crystal & symmetry & case & functional & remark & result \\
\hline
3C-SiC & - & Be-for-C substitution (Be_C), neutral charge state, spin moment 2 μB, defect density 1×10²⁰ cm⁻³, within the RTA at 300 K & r²SCAN + T-matrix and Boltzmann transport & this method missed its lab check; leaves out scattering by the defect's spin or reorientation; may not be converged in the phonon mesh & upper cutoff frequency for 50% of the cumulative phonon thermal conductivity 1.9 THz; MFP at the 50% point of the phonon thermal conductivity accumulation function 2800 nm \\
surface reaction CHCC_ads → CH_ads + C2_ads over Ru(10-15) & - & - & optB88-vdW//rev-vdW-DF2 & the same calculation in rev-vdW-DF2 missed its lab check & activation energy from the adsorbed reactant 1.13 eV \\
[Ru(C6H5N3)(OH)(H2O)4]²⁺ dissolved in water & - & octahedral, doublet, ligand bound by 1 ring N, protonated at ring N; ligand, in any protonation state: benzotriazole & B3LYP-D4/C-PCM with no outer waters & - & highest normal-mode frequency (harmonic) 3797 1/cm \\
gas-phase ion-pair formation e⁻ + SiBr(NMe2)3 → SiBr(NMe2)2⁺ + NMe2⁻ + e⁻ & - & - & r²SCAN-D4//ωB97X-D3(BJ) & not checked against measurements & minimum energy thermochemically required for the reaction at 0 K 9.25 eV \\
Si(100)-(2×1), with one H on each dimer atom & - & bis(2,4-dimethylpentadienyl)ruthenium adsorbed, 1.18 nm² cell & optB88-vdW//r²SCAN+rVV10 & not checked against measurements; crowded by its periodic images & ΔE_ads for the molecularly adsorbed state (negative = stable) -0.80 eV \\
α-cristobalite SiO2(101) with 4.9 single silanols per nm² & - & reaction O-H* + SiMe3(NEt2) → O-SiMe2(NEt2)* + CH4 (first ligand exchange), 1.63 nm² cell & transition-state theory on HSE06-D3(BJ)//r²SCAN+rVV10 & r2SCAN+rVV10 missed its lab check on barriers & lg(k/s⁻¹), adsorbed state → TS, at 100 °C -15.0; lg(k/s⁻¹), adsorbed state → TS, at 200 °C -9.0; lg(k/s⁻¹), adsorbed state → TS, at 300 °C -5.1; lg(k/s⁻¹), adsorbed state → TS, at 400 °C -2.4 \\
Sr-substituted polar orthorhombic ZrO2 with Sr on 3.12% of cation sites and 1.56% of the O sites vacant to compensate it & - & ε_biax = +2%, (111) film, one Zr31SrO63 SQS, monodomain, axes: 1 long, 3 along P (P = 0 in fluorite) & DFT (PBEsol) & not checked against measurements & elastic constant C11 281 GPa; elastic constant C22 341 GPa; elastic constant C33 343 GPa; elastic constant C23 110 GPa; elastic constant C13 84 GPa; elastic constant C12 107 GPa \\
diamond(100)(2×1) + 11.9 H/nm², adsorbed on the bare symmetric-dimer surface & - & 1.01 nm² supercell & r²SCAN+rVV10 & r2SCAN+rVV10's magnetism here may be an artefact & q_C from Bader analysis before modification, averaged over surface C that will bond to 1 added H -0.04 e; avg. Bader partial charge, surface C carrying 1 added H, after modification 0.02 e; average initial length of the C–C back bonds left unbroken by the modification, for surface C atoms that bond to 1 added H 1.469 angstrom; mean bond distance from surface C carrying 1 added H to its back-bonded C neighbours, intact bonds, after modification 1.563 angstrom \\
amorphous In-Ga-Zn-O (In:Ga:Zn = 1:3:2) & - & Ga atom (bonded to 4 O; 3.81 Å from the defect) at an O vacancy (charge 0; the missing O was bonded to 2 In, 1 Ga and 1 Zn; nearest metals In at 1.8 Å, In at 1.9 Å, Ga at 2.2 Å, Zn at 2.5 Å and Ga at 3.6 Å) & LAK on r²SCAN geometries & such values missed their lab check; a learned potential made the glass & ⁷¹Ga NMR quadrupolar coupling parameter C_Q 9.5 MHz \\
wurtzite AlN & - & Zn-H pair (Zn_Al–H_i), minimum-energy configuration at every charge state & DD-r²SCAN & the pair may not be bound; not checked against measurements & (0/2-) thermodynamic transition level above the valence band edge 4.57 eV; pressure coefficient of the (0/-2) charge transition level with respect to the valence band edge 1 meV/GPa; ∂(E_CBM − ε(0/-2))/∂P 43 meV/GPa \\
C54 TiSi2 & - & Sb-for-Ti substitution (Sb_Ti) & DFT (PBEsol) & not checked against measurements & hydrostatic strain-induced shift in formation energy at ΔV/V = -1.5% 166 meV; hydrostatic strain-induced shift in formation energy at ΔV/V = +1.5% -170 meV; change in defect formation energy at -2% biaxial strain in the (001) plane 151 meV; change in defect formation energy at +2% biaxial strain in the (001) plane -263 meV; ΔEf at -1% strain under uniaxial stress along [100] 7 meV; ΔEf at +1% strain under uniaxial stress along [100] -24 meV \\
tetragonal Al4Ca & I4/mmm, tetragonal & interstitial O atom (O_i) & DFT (r2SCAN) & - & Ω_rel (supercell size: 180 sites) 9.0 Å³; d_min(defect–Al) 1.79 angstrom \\
post-reaction complex for the gas-phase ligand metathesis InCl3 + Si2H6 → InHCl2 + SiH3SiH2Cl & - & singlet state & ωB97X-D3(BJ) & - & In-Cl bond length (bond that breaks during the reaction) 2.69 angstrom; In-Cl MBO (bond broken on reaction) 0.31; Si-H bond length (bond that breaks during the reaction) 4.92 angstrom; Si-H MBO (bond broken on reaction) 0.00; separation of the indium and hydrogen atoms between which the reaction forms a bond 1.69 angstrom; Mayer bond order of the In–H bond formed in the reaction 0.95 \\
amorphous Si3N4 with 4.3 NH2 and 4.3 NH per nm² & - & reaction N-H* + MoCl5 → N-MoCl4* + HCl at a full inhibitor layer of butanoic acid (bound by nPrCOOH + NH2* → C4H7O2* + NH3; 4.3 per nm²), 1.16 nm² cell & optB88-vdW//r²SCAN+rVV10 & not checked against measurements; from a constrained structure, not a true saddle; its edge-sharing tetrahedra may be unusually reactive; one patch of a glass that a learned potential made; the slab has a lower form & apparent barrier (transition state vs. separated reactants) 1.09 eV; shift of the transition-state energy by the inhibitor, inhibited less uninhibited surface, each at its best site 2.11 eV \\
fluorinated α-Al2O3(0001), with 10.2 F per nm² & - & reaction AlCl2* + F* → Al vacancy + AlFCl2(g) at a top Al atom (originally bonded to 3 F and 3 O), in a rebuilt form of the surface, 1.37 nm² cell & ωB97M-V//r²SCAN+rVV10 & not checked against measurements; a state may be metastable; the starting site has a lower form; the surface has many rebuilt forms, and lower ones may exist & ΔE_des of the etch product 4.67 eV \\
bare W(110) & - & reaction HfCp(NMe2)3 → C11H22HfN3* + H* (by C-H scission; HfCp(NMe2)3 = (cyclopentadienyl)tris(dimethylamido)hafnium) at a full inhibitor layer of acetic acid (bound by AcOH → C2H3O2* + ½ H2; 7.4 per nm²), less one molecule per cell,, 1.48 nm² cell & optB88-vdW//r²SCAN+rVV10 & not checked against measurements & apparent barrier (transition state vs. separated reactants) 1.83 eV; barrier height measured from the adsorbed state 2.50 eV; shift of the transition-state energy by the inhibitor, inhibited less uninhibited surface, each at its best site 4.35 eV \\
the reaction MoO(C2H5)Cl3* + H* → MoOCl3* + C2H6* on Mo(110) & - & - & optB88-vdW//rev-vdW-DF2 & this method puts whole depositions too far uphill & reaction energy relative to isolated adsorbed species, without coadsorbate interactions -0.47 eV \\
clean GaAs(110) surface & - & Mo atom (bonded to 2 O and 2 Cl, and to As of the surface) of intact adsorbed MoO2Cl2, surface coverage 0.74 nm⁻² & HSE06 ΔSCF on r²SCAN+rVV10 geometries & its lab check passed, but had no case like this; its calibration, in a metal, may not carry over; less sure, as electrons probably drifted into a level that the hole pulls down; functionals disagree widely; less sure for a transition metal in a compound & Mo 3d5/2 XPS peak position on a binding-energy scale zeroed at the adsorbate-free surface's vacuum level and calibrated with one measured line 236.83 eV \\
transition state of the gas-phase ligand exchange Ru(Me-amd)2(CO)2 + SiH2Cl2 → Ru(Me-amd)Cl(CO)2 + SiH2ClN(C(CH3)(NCH3))(CH3) & - & singlet path; Me-amd: N,N'-dimethylacetamidinate & ωB97X-D3(BJ) & - & modulus of the imaginary frequency ω‡ 99 1/cm; q_Hirshfeld (first reactant fragment) 0.44 e \\
inward diffusion of B at the Al/Ni-terminated NiAl(110) surface & - & 1.4 B atoms/nm², from its most stable site up to 2.15 Å deep to that 2.15 to 4.3 Å deep & RPBE + harmonic transition-state theory on rescaled rev-vdW-DF2 geometries and vibrations & not checked against measurements & lg(k/s⁻¹) at 200 °C 3.1; lg(k/s⁻¹) at 300 °C 4.9; lg(k/s⁻¹) at 400 °C 6.1 \\
monoclinic InGaZnO4 & P2/m, monoclinic & antisite In on the Ga sublattice (In_Ga), Ga and Zn ordered in rows, charge 0, atom: O with 4 In at 2.08 to 2.22 Å, 2.1 Å from the defect & PBEsol ΔSCF on r²SCAN geometries & such values missed their lab check & O 1s binding energy shift with respect to the corresponding site in the pristine bulk 0.06 eV; O 1s XPS chemical shift vs. the mean of all oxygen sites in the defect-free crystal -0.06 eV \\
amorphous gallium zinc oxide with an atomic Ga:Zn ratio of 1:1 & - & Ga atom (with a share of the trapped electrons; neighbours O at 1.83, 1.85 and 1.92 Å; nearest metal Zn at 2.51 Å; 1.6 Å from the defect) at an O vacancy holding one H (charge -1; as H on metal; the missing O was bonded to 2 Ga and 2 Zn; nearest metals Ga at 1.5 Å, Ga at 1.6 Å, Zn at 1.9 Å, Zn at 2.4 Å and Zn at 2.9 Å) & LAK ΔSCF on r²SCAN geometries & not checked against measurements; a learned potential made the glass; metals trap two of the electrons, and in HSE06 such forms are almost never as stable as charge +1; without the cell's charged background, about 0.2 eV higher per unit of positive charge & Ga 2p core-level binding energy shift relative to the Ga average in the defect-free film -0.39 eV \\
the aqueous oxidation of the Ge-H bond of Ge(GeH3)F2-H (a cluster model of germanium) by HO2⁻ & - & 3 further explicit waters, etchant at 1 mol/L, multistep oxidation & PBE0-D3(BJ)/SMD//B3LYP-D4 & this method missed its lab check; no saddle was found, so a constrained structure stands in for it & ΔG‡(TS1) vs. separated reactants (Ge–O formation, 25 °C) 21.7 kJ mol⁻¹ \\
gaseous GaH3(C2H4)⁺ & - & doublet, rearranged, cation of: (ethylene)trihydridogallium & ωB97X-D3(BJ) & - & Hirshfeld atomic charge of Ga 0.69 e; Hirshfeld spin density on Ga 0.20 \\
HfZrO4 & Cmmm & Au on Hf's site & r²SCAN with HSE06 band edges & - & zero-phonon line energy E_ZPL for capture of a hole by the defect with charge -2 2.76 eV; relaxation energy E_rel (hole capture, initial charge -2) 1.00 eV; average phonon energy for hole capture in charge state -2 66 meV; lower limit of the Huang-Rhys parameter for hole capture at q = -2 15.2; classical barrier height Eb for nonradiative h⁺ capture at q = -2 0.76 eV; spectral width of the emission at room temperature (h⁺ capture, initial q = -2) 0.66 eV \\
the gas-phase reaction Zn(iPr-amd)(C2H5) → ZnH(iPr-amd) + C2H4 & - & iPr-amd: N,N'-diisopropylacetamidinate & transition-state theory on PBE0-D3(BJ) with Lindemann falloff & the same calculation in ωB97M-V missed its lab check on main-group rates & log10 k (s⁻¹) at 300 °C in 100 Pa N2 -4.7 \\
Ruddlesden-Popper-type Sr2ZrO4 & - & P42/ncm film, (001) orientation, biaxial strain of +2%, a ≤ b along the ideal Ruddlesden-Popper axes & DFT (PBEsol) & the same calculation in PBEsol on the r2SCAN+rVV10 structure missed its lab check & ion-clamped dielectric constant in the a direction 4.20; ion-clamped dielectric constant along b 4.20; high-frequency relative permittivity parallel to the c axis 4.13 \\
the gas-phase dissociation SnF4(SMe2) → SnF4 + Me2S & - & - & ωB97M-V//ωB97X-D3(BJ) & not checked against measurements & 0 K bond dissociation energy 0.99 eV \\
free-standing (011) slab of monoclinic (P21/c) ZrO2 with 16 cation layers & - & before adsorption & r²SCAN+rVV10 & not checked against measurements; the k-mesh can miss a band edge & energy from the valence band maximum to the vacuum level (average of both surfaces) 6.30 eV; mean of the top- and bottom-surface EAs 2.13 eV; calculated energy band gap (counting any surface states) 4.17 eV \\
the aqueous equilibrium [In(H2O)6]³⁺ + C6H8N3O2⁻ ⇌ [In(C6H8N3O2)(H2O)3]²⁺ + 3 H2O & - & ligand, in any protonation state: L-histidinate & ωB97M-V/SMD//B3LYP-D4 with 12 explicit outer waters & this method missed its lab check; the method's mean absolute error on like measurements is 1.8 log units; a structure keeps a stray imaginary mode & log stability constant (log₁₀ K) at 25 °C 13.0; standard Gibbs free energy of reaction at 25 °C -74.5 kJ mol⁻¹ \\
o-HfO2 & Pca2_1, orthorhombic & vacancy on the Hf sublattice (V_Hf), charge -3, spin 1/2, about C1 symmetry, nucleus: Hf with 7 O at 2.00 to 2.31 Å, 4.15 Å from the atom with the most spin & PBEsol on HSE06 geometries & this charge is never the stable one; the electron may be partly the host's own & Voronoi spin population of the atom 0.008 electrons \\
interstitial Cu atom in OSG (SiCOH) with two methyl groups per three Si atoms & - & q = +2, midgap Fermi level, mean over the most stable site in each supercell & HSE06 on r²SCAN geometries & not checked against measurements; the glass is a bond-switching model & solution energy (atomic Cu reference) 1.53 eV \\